## monoclinic zirconium dioxide (space group P2$_{1}$/c, monoclinic), Sc at the Zr position (ScZr), total spin moment of 1 μB in the 0 charge state and 0 μB in the -1 charge state
HSE06 results
remark: the same atoms are lower as another defect
mass-weighted displacement ΔQ between the charge states (0/-1): 2.45 amu^½ Å
largest displacement of an atom between the charge states (0/-1): 0.16 Å

## reaction AlH3(N(CH3)3)* → AlH3* + N(CH3)3* on Al/Sc-terminated Al3Sc(111) precovered with 2.5 acac per nm², 2.03 nm² cell, acac: acetylacetonate
harmonic transition-state theory on RPBE//rev-vdW-DF2 results
remark: the barrier may be too high, as the path starts above the reactants' lowest state; may be too fast, as any rise to the separated fragments isn't counted
log10 of the reaction probability per collision from the gas (300 °C, if the layer doesn't block it): -14.6

## amorphous-phase As$_{2}$Se$_{3}$, reaction As-Se + H2 → As-H + H-Se of one molecule with one As-Se bond, single typical site: bond length 2.45 Å, As under attack with 3 Se neighbors, departing Se with 2 As neighbors and a bond angle of 85°
r2SCAN+rVV10 results
remark: not checked against measurements; a learned potential made the glass
energy of the molecule beside the bond before it reacts (relative to the free gas and the empty glass): 0.51 eV

## bare In0.5Ga0.5As(110), surface As atom (bonded to Ga and In, and to O of the adsorbate; 1.1 Å above the adsorbate-free surface's top heavy atom) beside intact adsorbed O2, coverage 0.69 per nm²
HSE06 ΔSCF on r2SCAN+rVV10 geometries results
remark: its lab check passed, but had no case like this; the alloy is an ordered stand-in; its calibration, in a metal, may not carry over; a bond of the surface opens
core-level As 3d5/2 binding energy (from the vacuum level of the adsorbate-free surface, calibrated to one measured line): 46.31 eV

## amorphous ternary oxide containing indium and gallium in a mole ratio of 1 to 2, O atom (bonded to 1 In and 2 Ga; 3.23 Å from the defect) (the higher in coupling of 2 such) at an O vacancy (charge 0; the missing O was bonded to 3 Ga; nearest metals Ga at 1.5 Å, Ga at 1.6 Å, Ga at 2.6 Å, In at 3.1 Å and Ga at 3.4 Å)
LAK on r2SCAN geometries results
remark: such values missed their lab check; a learned potential made the glass
quadrupole coupling C_Q of ¹⁷O: 6.02 MHz

## monoclinic hafnia (space group P2$_{1}$/c, monoclinic), C at the O position paired with La at the Hf position (CO–LaHf), defect charge -1, O site with CN = 4, C1 point symmetry
PBEsol at r2SCAN's lattice results
bond length C-O (at the defect): 1.552 Å

## cubic copper (Cu) (space group Fm$\bar{3}$m, cubic), decohesion at a (100) layer of beryllium atoms substituting for copper, 1 Be per 4 primitive in-plane unit cells (planar density 3.92 × 10¹⁴ cm⁻²), electrically neutral cell, fracture plane between layers initially 1.79 Å apart
r2SCAN+rVV10 on r2SCAN geometries results
remark: not checked against measurements
relaxed work of separation (both faces together): 4.08 J/m²

## 4H-SiC (space group P63mc), Mg on Si's site next to O on C's site, 4H polytype, charge -1, spin 1/2, on the hexagonal site of C and the quasi-cubic site of Si, about Cs symmetry, nucleus: C with 4 Si at 1.88 to 1.90 Å, 4.45 Å from the atom with the most spin
r2SCAN on HSE06 geometries results
remark: in a test radical the isotropic part was over 25% off the all-electron value
isotropic ¹³C hyperfine coupling a: 29.3 MHz
axial ¹³C hyperfine coupling b (A∥ = a + 2b): 1.98 MHz

## Mg-doped tetragonal (P42/nmc) Hf$_{0.25}$Zr$_{0.75}$O$_{2}$ with Mg on 6.25% of cation sites and compensating vacancies on 3.12% of O sites, fully relaxed, single Zr$_{23}$Hf$_{7}$Mg$_{2}$O$_{62}$ SQS
r2SCAN results
remark: the same calculation in r2SCAN+rVV10 missed its lab check; the tetragonal cell is distorted, and is tetragonal only on average
mean static permittivity (at fixed strain): 31.9
lowest principal static permittivity (at fixed strain): 20.9
middle principal static permittivity (at fixed strain): 34.2
highest principal static permittivity (at fixed strain): 40.7

## the reaction N2H4* → 2 NH2* on Ru(0001) precovered with 5.9 Cl per nm², 1.02 nm² cell
optB88-vdW//rev-vdW-DF2 results
remark: the same calculation in rev-vdW-DF2 missed its lab check on clean surfaces' barriers; any barrier to entering the layer is left out
energy of the transition state relative to the gas-phase reactant: -1.45 eV

## reaction Ti(CH3)2Cp2(g) + 4 SiH3Cl(g) → TiSi2(s) + 2 SiCl2(g) + 5 C2H4(g) + 2 CH4(g)
ωB97M-V with measured sublimation enthalpies and rev-vdW-DF2's formation energy of the solid results
remark: this method missed its lab check
reaction enthalpy at 298 K: 0.77 eV

## polar Pca2₁ Hf$_{0.5}$Zr$_{0.5}$O$_{2}$ containing Zn on 3.12% of cation sites together with compensating O-site vacancies on 1.56% of O sites, Zr$_{16}$Hf$_{15}$ZnO$_{63}$ SQS (one configuration), (111) film, in-plane strain +2% biaxial, single domain, long axis labelled 1, polarization axis labelled 3 with its sense taken from the fluorite parent
LDA results
remark: not checked against measurements
elastic constant C44: 73 GPa
elastic constant C55: 68 GPa
elastic constant C66: 103 GPa

## gas-phase dissociative ionization e⁻ + Co(EtCp)(OH) → Co(OH) + EtCp⁺ + 2 e⁻
B2GP-PLYP-D3(BJ)//ωB97X-D3(BJ) results
remark: not checked against measurements; a ground state's spin is unsure
thermochemical threshold energy at 0 K: 11.47 eV

## 2H-aluminum nitride, Ca at the Al position (CaAl), charge 0, spin 1/2, about Cs symmetry, nucleus: Al with 4 N at 1.86 to 1.90 Å, 1.9 Å from the atom with the most spin, mean of 2 alike
PBEsol on HSE06 geometries results
quadrupole coupling eQVzz/h of ²⁷Al: 4.83 MHz
net spin on the atom (in its Voronoi cell): -0.002 electrons

## protonolysis reaction Hf(CH$_{3}$O)$_{3}$(OH)(g) + H$_{2}$O(g) → Hf(CH$_{3}$O)$_{2}$(OH)$_{2}$(g) + CH$_{3}$OH(g)
transition-state theory with Eckart tunneling on PW6B95-D3(BJ)//ωB97X-D3(BJ) results
remark: the same calculation in ωB97M-V missed its lab check on rates; overstated, as the saddle lies below the reactants
log10 of the rate constant in cm³ molecule⁻¹ s⁻¹ (100 °C, high-pressure limit): -13.6
log10 of the rate constant in cm³ molecule⁻¹ s⁻¹ (200 °C, high-pressure limit): -13.6
log10 of the rate constant in cm³ molecule⁻¹ s⁻¹ (300 °C, high-pressure limit): -13.6
log10 of the rate constant in cm³ molecule⁻¹ s⁻¹ (400 °C, high-pressure limit): -13.5

## the gas-phase protolysis ScCp2Cl + CH3OH → Sc(CH3O)Cp2 + HCl
ωB97M-V//ωB97X-D3(BJ) results
remark: this method missed its lab check on transition metals' reaction enthalpies
reaction enthalpy at 298 K: 52.1 kJ/mol
Gibbs energy of reaction at 100 °C and 1 bar: 60.7 kJ/mol
Gibbs energy of reaction at 200 °C and 1 bar: 63.2 kJ/mol
Gibbs energy of reaction at 300 °C and 1 bar: 65.7 kJ/mol
Gibbs energy of reaction at 400 °C and 1 bar: 68.1 kJ/mol

## amorphous ternary oxide containing gallium and zinc in a mole ratio of 1 to 1, nearest metal to an H on metal at interstitial H (charge -1)
r2SCAN results
remark: such values missed their lab check; a learned potential made the glass; some sites aren't minima in HSE06; some sites include a lasting rearrangement of the glass; most sites probably have a lower form
size of the quadrupole coupling C_Q of ⁶⁷Zn (mean over 25 sites where that is Zn): 22.9 MHz
size of the quadrupole coupling C_Q of ⁶⁷Zn (lowest of 25 sites where that is Zn): 12.5 MHz
size of the quadrupole coupling C_Q of ⁶⁷Zn (highest of 25 sites where that is Zn): 35.1 MHz
scatter (1σ) of the size of the quadrupole coupling C_Q of ⁶⁷Zn (over 25 sites where that is Zn): 5.9 MHz
size of the quadrupole coupling C_Q of ⁶⁷Zn (mean over the 17 sites where it's bonded to 3 O and 1 H): 23.7 MHz
size of the quadrupole coupling C_Q of ⁶⁷Zn (mean over the 8 sites where it's bonded to 4 O and 1 H): 21.2 MHz

## diamond-cubic germanium (space group Fd$\bar{3}$m, cubic), Si substitutional paired with interstitial Li (Si$_{Ge}$–Li$_{i}$), at the measured lattice, charge +1, C2v symmetry, local vibrational mode: the 4th highest of 6, shared by the defect's Si and Li
r2SCAN results
share of the mode's kinetic energy (on the defect's Li): 0.62
share of the mode's kinetic energy (on the defect's Si): 0.18
share of the mode's kinetic energy (on a Ge 2.45 Å from the defect's Si, the higher in share of 2 such): 0.07
share of the mode's kinetic energy (on a Ge 2.45 Å from the defect's Si, the lower in share of 2 such): 0.07
angle of the motion from a ⟨100⟩ direction (for the defect's Li): 21 degrees

## bare (0001) β-Si$_{3}$N$_{4}$, F atom (bonded to Si of the surface; F-surface Si 1.59 Å; one of 3 alike) of reacted SF6 (split into F2S (on N) and 4 × F (on Si)), adsorption density 0.67 nm⁻²
PBEsol ΔSCF on r2SCAN+rVV10 geometries results
remark: not checked against measurements; the surface is metastable, as it has a lower form; other products may be lower
core-level F 1s binding-energy shift (relative to F bonded to S in gaseous SF6): -3.32 eV

## second TS in the Al-O bond-breaking reaction of the Al$_{2}$O$_{3}$ model cluster Al(OH)$_{2}$(H$_{2}$O)-OAl(OH)$_{2}$(H$_{2}$O) with H$_{2}$PO$_{4}$⁻(aq), 3 further explicit waters, etchant at 1 mol/L, a path on which the metal first binds the new group; at this point: Al-O breaks
B3LYP-D4/C-PCM results
magnitude of the imaginary frequency: 68 cm-1

## solid Fe(C8H13SeSi)(C5H5) (C8H13SeSi has SMILES C[Si](C)(C)[Se]c1ccc[cH-]1), crystalline molecular solid, Pnma symmetry, primitive-cell Z = 4
rev-vdW-DF2 results
density: 1.656 g/cm³
shortest lattice constant: 9.717 Å
middle lattice constant: 10.282 Å
longest lattice constant: 13.541 Å
lowest optical phonon wavenumber at Γ: 24 cm-1

## the aqueous cleavage of the Si-Si bond of Si(SiH3)3-SiH3 (a cluster model of silicon) by NH2O⁻, 3 further explicit waters, etchant at 1 mol/L, associative path
ωB97M-V/SMD//B3LYP-D4 results
remark: this method missed its lab check
gas-phase electronic part of the Gibbs energy barrier at 25 °C: -16.9 kJ/mol
continuum solvation part of the Gibbs energy barrier at 25 °C: 63.5 kJ/mol
zero-point part of the Gibbs energy barrier at 25 °C: -10.4 kJ/mol
thermal enthalpy part of the Gibbs energy barrier at 25 °C: 2.1 kJ/mol
entropic (-TΔS) part of the Gibbs energy barrier at 25 °C: 50.0 kJ/mol

## wurtzite gallium nitride (space group P6$_{3}$mc, hexagonal), Cd at the Ga position paired with Si at the Ga position (CdGa–SiGa), charge state 0
r2SCAN results
Bader charge of Ga (mean over 4 atoms 4.2 Å from the defect's centre): 1.61 e
Bader charge of Ga (one atom 4.8 Å from the defect's centre): 1.61 e

## pristine molybdenum (110) substrate, surface Mo atom (bonded to 10 Mo, and to C and Ru of the adsorbate; level with the adsorbate-free surface's top heavy atom) beside intact adsorbed (2,4-dimethylpentadienyl)(ethylcyclopentadienyl)ruthenium, adsorption density 0.89 nm⁻²
r2SCAN on r2SCAN+rVV10 geometries results
remark: partly dissociated, with a bond stretched by over 18%
Bader charge of Mo (ground state): 0.37 e
Bader charge of Mo (with the core hole, counting its charge): -0.10 e

## one Se atom on unsupported pristine monolayer WSe$_{2}$ in the 1H phase
RPBE-D3(0) on r2SCAN+rVV10 geometries results
remark: r2SCAN+rVV10 missed the one such barrier measured; bonds of the sheet break open; new bonds form within the sheet; the atom probably desorbs more easily than it passes; the top is a crossing of two spin states, not a saddle; changing places with one of the sheet's atoms may be far easier; partly strain, at r2SCAN+rVV10's lattice constant
barrier to pass through the sheet from where it lands: 5.75 eV

## the reaction Ir(cod)* + O* → Ir(cyclo[CH2CH2CHCHCH2CHCHCH])* + OH* on Ir(100), cod: 1,5-cyclooctadiene
rev-vdW-DF2 results
C-H distance in the transition state (breaking bond): 1.42 Å
H-O distance in the transition state (forming bond): 1.20 Å
magnitude of the transition state's imaginary frequency (rigid slab): 1432 cm-1
net Bader charge on the adsorbate in the transition state: -0.27 e
zero-point correction to the forward barrier: -0.18 eV

## HfZrO4 (space group Pc), C on O's site next to La on Zr's site, polar orthorhombic phase, Hf and Zr in alternate (001) planes, charge 0, at a 3-fold site of O, C1 symmetry, local vibrational mode: the only one, mainly a stretch of O-C
RPBE at r2SCAN's lattice results
remark: its lab check passed, but had no case like this
harmonic wavenumber: 923 cm-1

## hexagonal titanium (Ti) (space group P6$_{3}$/mmc, hexagonal), diffusion of interstitial Ar, at the highest saddle for in-plane diffusion in (001), Ar coordinated by 6 Ti, host Ti displaced off lattice sites
r2SCAN results
Bader charge of Ar: -0.60 e
Bader volume of Ar: 16.2 Å³

## zinc-blende SiGe, Ni at the Si position (NiSi), ordered alloy, charge state -2, S = 1, approximate C3v symmetry
DD-PBE0 on HSE06 geometries results
net spin on all the Ge atoms: 0.60 electrons
net spin on all the Ni atoms: 0.96 electrons
net spin on all the Si atoms: 0.43 electrons

## CoAl(110) (Al/Co-terminated, 3.3 CH$_{2}$CHCH$_{2}$ per nm² precoverage) with adsorbed AlH$_{3}$(N(CH$_{3}$)$_{3}$), cell cross-section 0.91 nm^2
rev-vdW-DF2 results
work function change on adsorption: -1.53 eV
highest harmonic wavenumber of the adsorbate: 3067 cm-1

## C_3≡C• centre near the SiO$_{2}$/diamond(111) interface, 0.7 Å into the diamond from interface 1, total charge +1, reaction: C-H + H on an anion → bare C + H2
r2SCAN + transition-state theory with a kT/h prefactor results
remark: one path at one site in one model; not checked against measurements
log10 of the zero-point-corrected forward rate per second (at 125 °C): -22.5
log10 of the zero-point-corrected forward rate per second (at 400 °C): -7.8
log10 of the zero-point-corrected reverse rate per second (at 125 °C): 8.2
log10 of the zero-point-corrected reverse rate per second (at 400 °C): 10.3

## CH$_{2}$CCH$_{2}$ adsorbate on delta-Ni$_{2}$Si(100) indexed with b < a < c, Ni termination, precovered with Cl at 1.9 nm⁻², cell cross-section 1.05 nm^2
rev-vdW-DF2 results
remark: this method missed its lab check on clean surfaces; the layer rearranges into a higher form than its reference, and a lower one may exist
adsorption energy (negative if bound): -1.48 eV
change in adsorption energy from the clean surface (positive if weaker): 0.27 eV